Ac2CrO6 (C2/c, No. 15) | r2SCAN meta-GGA | electron band mass: 10.00 m_e
monoclinic gallium monotelluride (C2/m, No. 12) | r2SCAN+rVV10 | electron band mass: 0.28 m_e
CaB4Se7 (Pmn2_1, No. 31) | r2SCAN meta-GGA | electron band mass: 0.65 m_e
MnW(PO4)2 (P21/m) | r2SCAN+U | electron band mass: 3.50 m_e